Simulation summary

MgScZr in P4/nmm, neutral interstitial O, supercell size: 24 atoms by SCAN -> near-Fermi-level density of states (DOS, window half-width ≈ 0.4 eV) 0.855 states/eV per atom